Calculated properties

180°-rotated stack of monolayer CdCl₂ on monolayer HfSe₂ with AbC CbA registry, bottom-up stacking notation, uppercase anions, strained into a commensurate 1×1 cell by LDA (remark: not checked against measurements) -> energy relative to AbC AcB stacking 53.71 meV per unit cell, interlayer spacing between the facing atomic planes 3.560 Å, electrostatic potential step (vacuum above minus below) 88.5 mV
bilayer of ZrSSe (Se-Zr-S from the bottom) on ZrS₂ in AbC BaC stacking, bottom-up stacking notation, uppercase anions, strained into a commensurate 1×1 cell by HSE06-D3(BJ) on r²SCAN+rVV10 geometries (remark: not checked against measurements; sensitive to the layer spacing, which this method didn't relax) -> energy relative to AbC AcB stacking 1.56 meV per unit cell
180°-rotated stack of monolayer MgCl₂ on monolayer PtSe₂ with AbC CbA registry, bottom-up stacking notation, uppercase anions, strained into a commensurate 1×1 cell by rev-vdW-DF2 (remark: not checked against measurements; sensitive to the choice of valence shells) -> energy relative to AbC AcB stacking 51.90 meV per unit cell, interlayer spacing between the facing atomic planes 3.745 Å
an antiparallel bilayer of MgBr2 on SnSe2 in AbC CbA stacking, sites lettered from the bottom, anions in capitals, strained to a common lattice by r²SCAN+rVV10 (remark: not checked against measurements) -> energy relative to AbC AcB stacking 58.73 meV per unit cell, interlayer spacing between the facing atomic planes 3.901 Å, electrostatic potential step (vacuum above minus below) 45.3 mV
antiparallel bilayer of CdI2-type ZnBr2 on ZrSe2 midway between AbC AcB and AbC BaC stacking, bottom-up stacking notation, uppercase anions, strained into a commensurate 1×1 cell by LDA (remark: not checked against measurements; rough, as the gap is nearly or fully closed) -> energy relative to AbC AcB stacking 20.34 meV per unit cell, interlayer spacing between the facing atomic planes 3.150 Å, electrostatic potential step (vacuum above minus below) 147.3 mV
an antiparallel bilayer of CdI2-type ZnCl2 on HfS2 with its upper layer shifted 1/6 of the cell's long diagonal from AbC CbA stacking, sites lettered from the bottom, anions in capitals, strained to a common lattice, AbC AcB is at 1/3 by r²SCAN+rVV10 (remark: not checked against measurements) -> energy relative to AbC AcB stacking 37.10 meV per unit cell, interlayer spacing between the facing atomic planes 3.406 Å, electrostatic potential step (vacuum above minus below) 84.1 mV
single-layer SnSe₂ capped with an oppositely oriented CdCl₂ monolayer in the AbC BaC arrangement, bottom-up stacking notation, uppercase anions, strained into a commensurate 1×1 cell by HSE06-D3(BJ) on r²SCAN+rVV10 geometries (remark: not checked against measurements; sensitive to the layer spacing, which this method didn't relax) -> energy relative to AbC AcB stacking 0.64 meV per unit cell